| Formula | Symmetry | System | Functional | Remark | Result |
|---|---|---|---|---|---|
| La2Co4SiGeN2 | Amm2 | spins ferromagnetic | BEEF-vdW | - | mean density of states in a window of roughly ±0.4 eV centred on E$_{F}$ 0.776 states/eV per atom; degree of spin polarisation around E$_{F}$ 7.82 %; largest local spin magnetic moment μ$_{spin}$ 0.434 Bohr magnetons |
| Ge$_{3}$NbO$_{8}$ | Cmmm | cell parameters taken from Hf$_{3}$NbO$_{8}$ | WC | - | mean density of states in a window of roughly ±0.4 eV centred on E$_{F}$ 0.165 states/eV per atom |
| ordered SrNiSn$_{0.5}$Si$_{1.5}$ | Cm | under uniaxial strain of +0.75% in the [100] direction | vdW-DF-C09 | - | mean density of states in a window of roughly ±0.4 eV centred on E$_{F}$ 0.459 states/eV per atom |
| Co-Sn compound Co$_{3}$Sn$_{4}$ | C2/m | FM | r²SCAN | - | mean density of states in a window of roughly ±0.4 eV centred on E$_{F}$ 0.741 states/eV per atom; degree of spin polarisation around E$_{F}$ -39.39 %; largest local spin magnetic moment μ$_{spin}$ 1.025 Bohr magnetons |
| ordered ZrFe$_{4}$Si$_{0.5}$Ge$_{1.5}$ | Amm2 | FM | r²SCAN | - | mean density of states in a window of roughly ±0.4 eV centred on E$_{F}$ 0.653 states/eV per atom; degree of spin polarisation around E$_{F}$ -28.28 %; largest local spin magnetic moment μ$_{spin}$ 2.658 Bohr magnetons |
| Ta3V7FeAl | P3m1 | - | AM05 | - | mean density of states in a window of roughly ±0.4 eV centred on E$_{F}$ 1.018 states/eV per atom |
| indium tin bismuth antimonide In$_{4}$Sn$_{4}$Bi$_{3}$Sb | P$\bar{4}$3m | 1.5 GPa | HSE06 | doubtful | mean density of states in a window of roughly ±0.4 eV centred on E$_{F}$ 0.234 states/eV per atom |
| Y5TiZn6 | Immm | - | HSE06 | - | mean density of states in a window of roughly ±0.4 eV centred on E$_{F}$ 0.627 states/eV per atom |
| platinum phosphide Pt$_{2}$P | P4/mmm | - | SCAN | - | mean density of states in a window of roughly ±0.4 eV centred on E$_{F}$ 0.336 states/eV per atom |
| ordered Hf$_{0.5}$Zr$_{0.5}$In$_{3}$ | P4/nmm | - | r²SCAN | - | mean density of states in a window of roughly ±0.4 eV centred on E$_{F}$ 0.291 states/eV per atom |
| Pu-Tl compound PuTl$_{3}$ | Pm$\bar{3}$m | +4.5% (111) biaxial strain | r²SCAN | - | mean density of states in a window of roughly ±0.4 eV centred on E$_{F}$ 1.261 states/eV per atom; largest local spin magnetic moment μ$_{spin}$ 5.564 Bohr magnetons |
| Hf$_{2}$CN | P4/mmm | - | HSE06 | - | mean density of states in a window of roughly ±0.4 eV centred on E$_{F}$ 0.174 states/eV per atom |
| copper magnesium germanide Cu$_{6}$MgGe | Cmmm | P4/mmm-type ordering | MS-B86bl | - | mean density of states in a window of roughly ±0.4 eV centred on E$_{F}$ 0.292 states/eV per atom |
| nickel vanadium germanide Ni$_{4}$V$_{2}$Ge$_{5}$ | Ibam | - | r2SCAN+rVV10 | - | mean density of states in a window of roughly ±0.4 eV centred on E$_{F}$ 0.638 states/eV per atom |
| Sr-Ir-In compound SrIr$_{2}$In$_{9}$ | P6/mmm | -2.4% (11$\bar{2}$0) biaxial strain | r²SCAN | - | mean density of states in a window of roughly ±0.4 eV centred on E$_{F}$ 0.267 states/eV per atom; E$_{strain}$ 9.946 meV atom⁻¹; mean in-plane stress σ$_{∥}$ (positive = tensile) -2.653 GPa |
| Co-Ag-Al compound CoAg$_{4}$Al$_{3}$ | R3m | NM calculation | r²SCAN | - | mean density of states in a window of roughly ±0.4 eV centred on E$_{F}$ 0.447 states/eV per atom; total energy with respect to the ferromagnetically initialised solution 125.3 meV per Co atom |